{"compound": "short-circuited Cr(001)/BaTiO3(001)/Cr(001) capacitor with a tetragonal P4mm film", "system": "16 cation planes thick, ending in TiO2 below and BaO above, bcc Cr strained to fit the film, abrupt single-domain model, polarized away from the top interface, reached by spontaneous reversal from the opposite polarity", "method": "r²SCAN+rVV10", "remark": "the same calculation in HSE06 missed its lab check; carriers spilled into the film in r2SCAN+rVV10, so barriers and fields reflect a pinned band edge, not the interface; electrons in the film probably pin an interface's barrier", "n-type Schottky barrier with polarisation pointing away from the interface [eV]": -0.49, "electron Schottky barrier height with polarization pointing toward the interface [eV]": 0.03, "hole barrier height for polarization directed away from the interface [eV]": 2.72, "hole SBH at the interface on the head side of the polarization vector [eV]": 2.20}
{"compound": "amorphous GeSe2", "system": "one Cl2 molecule, at one cell's lowest site, centred 2.97 Å from the nearest atom of the undisturbed glass, closest contact Cl to Se 2.90 Å, at rest", "method": "r²SCAN+rVV10", "remark": "a learned potential made the glass; for the intact gas, which may also react with the glass", "highest harmonic frequency of the guest (host atoms fixed) [cm-1]": 340, "2nd highest harmonic vibrational wavenumber of the guest in the rigid glass [cm-1]": 160, "guest harm. vib. freq. (3rd highest, glass fixed) [cm-1]": 140, "4th highest harmonic normal-mode frequency of the gas species with the glass network fixed [cm-1]": 90, "5th highest harmonic normal-mode frequency of the gas species with the glass network fixed [cm-1]": 80, "6th highest harmonic normal-mode frequency of the gas species with the glass network fixed [cm-1]": 70}
{"compound": "In-Ga-Zn oxide (amorphous, 3:2:1 metal atomic ratio)", "system": "O atom (bonded to 2 In and 1 Ga; 3.70 Å from the defect) at interstitial H (charge -1; as a hydroxyl; nearest metals Ga at 2.5 Å, In at 2.6 Å, Zn at 2.6 Å, Zn at 3.0 Å and In at 3.1 Å)", "method": "HSE06 on r²SCAN geometries", "remark": "such values missed their lab check; a learned potential made the glass; it may ionize in a larger cell; metals trap two of the electrons, and in HSE06 such forms are almost never as stable as charge +1; includes a lasting rearrangement of the glass", "C_Q(¹⁷O) [MHz]": 4.93}
{"compound": "COOH adsorbed on Ru(0001) precovered with 5.9 Cl per nm²", "system": "1.02 nm² cell", "method": "optB88-vdW//rev-vdW-DF2", "remark": "the same calculation in rev-vdW-DF2 missed its lab check on clean surfaces", "ΔE_f (vs. H2O(g), CH4(g), H2(g)) [eV]": 1.18, "ΔE_ads relative to the clean surface (positive = weaker adsorption) [eV]": 0.22}
{"compound": "an extra Ir atom in organosilicate glass (SiCOH) with one methyl group to each Si", "system": "charge 0, mean over cells' lowest sites", "method": "r²SCAN+rVV10 on r²SCAN geometries", "remark": "not checked against measurements; the glass is a bond-switching model", "E_sol vs. bulk Ir [eV]": 4.05, "solution energy referenced to the isolated Ir atom [eV]": -3.52}
{"compound": "fourth intermediate in the aqueous cleavage of the Si-Si bond of SiF3-SiH2OH (a cluster model of silicon) by HF2⁻", "system": "3 further explicit waters, etchant at 1 mol/L, associative path; at this point: with the bond broken and a new group on the center", "method": "B3LYP-D4/C-PCM", "Si–Si_LG distance (LG: leaving group) [Å]": 4.563, "new Si–O bond length [Å]": 1.890, "∠(new bond, bond to LG) [deg]": 84}
{"compound": "the reaction Ta(CH3OH)(CH3O)3(NH2)* → Ta(CH3O)3(NH2)* + CH3OH* on N-terminated ε-TaN(10-11)", "method": "r²SCAN+rVV10//rev-vdW-DF2", "remark": "the same calculation in rev-vdW-DF2 missed its lab check", "activation energy (E_a) relative to the adsorbed reactant state [eV]": 0.45}
{"compound": "C_O-H complex near the a-HfO2/a-InGa3Zn2O8 interface", "system": "0.1 Å into the amorphous HfO2 from interface 1", "method": "HSE06", "remark": "one site in one model", "total spin magnetic moment (q = 0) [μB]": 1, "Hirshfeld spin population of the most spin-polarized atom, C, charge state 0 [μB]": 0.63}
{"compound": "reaction Si(CH3)3(OCH(CH2N(CH3)2)(CH3))* → Si(CH3)2(OCH(CH2N(CH3)2)(CH3))* + CH3* on Cu(111)", "method": "optB88-vdW//rev-vdW-DF2", "remark": "not checked against measurements", "Δ_rE for separately adsorbed species [eV]": 0.54}
{"compound": "a-Al2O3/β-Ga2O3(-201)", "system": "O atom (bonded to 1 H at 0.99 Å and 2 Al at 1.79 to 1.83 Å; bonded to the added H; 3.7 Å into the amorphous Al2O3 from the interface) at interstitial H (charge +1; 4.5 Å into the amorphous Al2O3 from the interface) in a stack", "method": "r²SCAN ΔSCF on HSE06 geometries", "remark": "atoms' shifts narrowly missed their lab check; one small model of the interface; the glass has partly ordered; includes a wider rearrangement of the stack; includes this model's interface dipole", "total O 1s core-level shift referenced to the mean line of defect-free β-Ga2O3 [eV]": 1.94}
{"compound": "alpha-quartz SiO2", "space_group": "P3221", "system": "P on Si's site next to interstitial H, net spin 1 μB at charge +1 and 0 μB at charge 0, in a metastable form at charge +1", "method": "HSE06", "remark": "one charge is never the lowest (negative U); the carrier changes its orbital on the way; one vibration describes it poorly; from an extrapolated curve; such barriers missed their lab check, and real ones can be far lower", "hole capture barrier E_b (classical, CCD, initial charge state q = 0) [eV]": 0.01}
{"compound": "aqueous oxidation of the Si-Si bond of SiH(OH)-SiH2 in the ring SiH(OH)(SiH2)3 (a cluster model of amorphous silicon) by HO2⁻", "system": "3 further explicit waters, etchant at 1 mol/L, multistep oxidation", "method": "ωB97M-V/C-PCM//B3LYP-D4", "remark": "this method missed its lab check", "overall free-energy barrier ΔG‡ (25 °C, largest climb from the reactants or any earlier minimum, even an off-pathway one) [kJ/mol]": 45.6, "log10 of the per-bond transition state theory rate in s⁻¹ at 25 °C in 1 M etchant": 4.8}
{"compound": "initially bare Ag(100), after adsorbing 12.0 O per nm²", "system": "1.33 nm² cell", "method": "r²SCAN+rVV10", "remark": "a rebuilt layer, which a real surface needn't reach", "mean Bader atomic charge q_B of added O bonded to 5 neighboring Ag, one or more of them over 0.6 Å higher than the O [e]": -1.01, "average O-Ag bond length for added O bonded to 5 Ag (at least one of them more than 0.6 Å above the O) [Å]": 2.245}
{"compound": "clean AlN(10-10)", "system": "B atom (in BF2; bonded to 2 F, and to N of the surface) of reacted BF3 (split into BF2 (on Al and N) and F (on Al)), coverage 1.08 per nm²", "method": "r²SCAN ΔSCF on r²SCAN+rVV10 geometries", "remark": "not checked against measurements; other products may be lower; less sure, as electrons probably drifted into a level that the hole pulls down", "B 1s BE shift from B with 3 bonded F neighbors in BF3 vapor [eV]": -3.75, "core-hole screening part of the B 1s CLS relative to B coordinated to 3 F in an isolated BF3 molecule [eV]": -2.94}
{"compound": "nitrogen on the oxygen site near the interface of a-Al2O3 on a-InGa3Zn2O8", "system": "0.2 Å into the amorphous InGa3Zn2O8 from interface 1", "method": "HSE06", "remark": "one site in one model; a metastable level; the glass itself may hold the carrier; includes a wider rearrangement of the stack; this method missed its lab check", "(+2/+1) charge transition level above the VBM of amorphous InGa3Zn2O8 [eV]": 2.43}
{"compound": "α-PdCl2(110)", "system": "reaction Pd* + 2 Cl* + 2 H2O(g) → Pd vacancy + Pd(OH)2(g) + 2 HCl(g) at a top Pd atom (originally bonded to 4 Cl), 1.55 nm² cell", "method": "RPBE//r²SCAN+rVV10", "remark": "r2SCAN+rVV10 missed its lab check on which materials etch", "overall reaction energy per removed atom [eV]": 3.97}
{"compound": "rutile (TiO2)", "system": "copper on the titanium site (Cu_{Ti}), net spin 4 μB at charge +1 and 3 μB at charge 0", "method": "HSE06", "remark": "the same atoms are lower as another defect; depends on the cell's size; from an extrapolated curve; such values missed their lab check", "Franck–Condon shift d_FC in charge state +1, from the geometry of charge state 0 [eV]": 1.14, "S_HR in charge state +1, from the geometry of charge state 0": 35}
{"compound": "gaseous GeF4(NMe3)", "system": "name: tetrafluoro(trimethylamine)germanium", "method": "G0W0@ωB97X-D3(BJ)//ωB97X-D3(BJ)", "remark": "not checked against measurements", "negative of the energy of occupied level 14 relative to vacuum, counted from the highest, degenerate levels grouped [eV]": 21.5, "negative of the energy of occupied level 15 relative to vacuum, counted from the highest, degenerate levels grouped [eV]": 24.3, "negative of the energy of occupied level 16 relative to vacuum, counted from the highest, degenerate levels grouped [eV]": 30.4, "negative of the energy of occupied level 17 relative to vacuum, counted from the highest, degenerate levels grouped [eV]": 35.2, "negative of the energy of occupied level 18 relative to vacuum, counted from the highest, degenerate levels grouped [eV]": 36.4}
{"compound": "alpha-Ge", "system": "pair made of substitutional bismuth and substitutional sulfur (Bi_{Ge}–S_{Ge}), net spin 0 μB at charge +1 and 1 μB at charge 0", "method": "HISS", "remark": "it has rearranged away from the named sites; one charge is never the lowest (negative U); from an extrapolated curve; such barriers missed their lab check, and real ones can be far lower", "classical electron-capture energy barrier from the crossing of the configuration-coordinate curves, initial charge +1 [eV]": 0.00, "hole capture barrier E_b (classical, CCD, initial charge state q = 0) [eV]": 0.15}
{"compound": "Hf1 O4 Zr1", "space_group": "Pc", "system": "pair made of lanthanum on the hafnium site and silicon on the hafnium site (La_{Hf}–Si_{Hf}), polar orthorhombic phase, Hf and Zr in alternate (001) planes, charge 0, spin 1/2, about C1 symmetry, nucleus: Si with 4 O at 1.66 to 1.69 Å, part of the defect, 3.0 Å from the atom with the most spin", "method": "HSE06", "remark": "a lower, rearranged state exists; the isotropic part lacks core polarization", "smallest-magnitude principal value of the ²⁹Si hyperfine tensor [MHz]": 11.5, "²⁹Si principal hyperfine coupling constant (intermediate in magnitude) [MHz]": 12.4, "²⁹Si A-tensor eigenvalue of greatest magnitude [MHz]": 13.0}
{"compound": "reaction Rh(EtCp)(CO)2* → Rh(EtCp)(CO)* + CO* on Rh(111) precovered with 5.7 NH per nm²", "system": "1.57 nm² cell", "method": "harmonic transition-state theory on RPBE//rev-vdW-DF2", "remark": "may be too fast, as any rise to the separated fragments isn't counted", "log10 of the forward rate constant in s⁻¹ at 200 °C": 10.8, "log10 of the forward rate constant in s⁻¹ at 300 °C": 11.2, "log10 of the forward rate constant in s⁻¹ at 400 °C": 11.4, "log₁₀ of the reaction probability per gas-surface collision at 300 °C, without blocking by the layer": -7.1}
{"compound": "In–As bond cleavage in In(OH)2(H2O)-AsH2 (a cluster model of InAs) by OH⁻ in aqueous solution", "system": "6 further explicit waters, etchant at 1 mol/L, hydrolysis", "method": "r²SCAN-D4/SMD//B3LYP-D4", "remark": "this method missed its lab check; the metal has fewer neighbors than in many solids, so may react far more easily than its film; the metal may hold too few waters; ωB97M-V's barriers on metals are below measured ones", "largest free energy barrier at 25 °C measured from the reactants or any preceding minimum [kJ/mol]": 98.5, "log10 of the per-bond transition state theory rate in s⁻¹ at 25 °C in 1 M etchant": -4.5}
{"compound": "Hf0.5Zr0.5O2 in the tetragonal P42/nmc structure with Y replacing 6.25% of the cations and Cl replacing 3.12% of the anions", "system": "stress-free, one quasi-random Hf15Zr15Y2O62Cl2 cell", "method": "r²SCAN+rVV10", "remark": "not checked against measurements; the tetragonal cell is distorted, and is tetragonal only on average", "ε_∞ (mean)": 4.86}
{"compound": "gaseous PtCl2(PMe3)", "system": "name: dichloro(trimethylphosphine)platinum", "method": "ωB97M-V//ωB97X-D3(BJ)", "energy of the optimised cation relative to the vertically ionised molecule [eV]": -0.24, "energy of the relaxed anion relative to the anion at the neutral geometry [eV]": -0.49}